Computed values

the AlBN2(11-20) surface (#156) (4.3 Å thick film) was studied in HSE06@PBE, where its CBM depth below vacuum equals 2.7 eV.

Within DFT-PBEsol, a (1 0 0) slab of magnesium metasilicate (MgSiO3) (#12) (20.7 Å thick film) is found to have a CBM depth below vacuum of 3.3 eV.

Within PBEsol+D3(BJ), a 2D sheet of Bi2Sb4Te9 (#8) (thickness of 2 layers) is found to have a CBM depth below vacuum of 4.5 eV.

Within DFT-HSE06, a neutral tellurium vacancy in a sheet of WSeTe (36-atom simulation cell) (remark: doubtful) is found to have a CBM depth below vacuum of 4.1 eV.

Within DFT-PBE, the (11-20) surface of Ge2Sn (P-3m1) (8.6 Å film, hydrogen-capped) is found to have a CBM depth below vacuum of 3.9 eV.

Within HSE06@PBE, the GaAlP2(1 0 0) surface (#115) (9.7 Å thick film) is found to have a CBM depth below vacuum of 4.2 eV.

the CuPt-ordered In2PAs(11-20) surface (8.5 Å thick film) was studied in DFT-PBE, where its CBM depth below vacuum equals 4.0 eV.

the HgZnSe2(11-20) surface (#156) (8.3 Å thick film) was studied in PBE+D3(BJ), where its CBM depth below vacuum equals 4.3 eV.

Within HSE03, the (110) surface of ZnSnSb2 (I-42d) (6.7 Å film) is found to have a CBM depth below vacuum of 4.7 eV.

the rock-salt strontia(1 1 0) surface (#225) (9.0 Å thick film) was studied in DFT-r2SCAN, where its CBM depth below vacuum equals 1.0 eV. In experiments on SrO (Fm-3m), the electron affinity is 1 eV.

the Nb2AsP(0 1 0) surface (#44) (3.4 Å thick film) was studied in DFT-r2SCAN, where its CBM depth below vacuum equals 4.8 eV.

the GeSi2(0 0 1) surface (#12) (H-passivated thin film, t = 10.1 Å) was studied in DFT-PBE, where its CBM depth below vacuum equals 3.6 eV.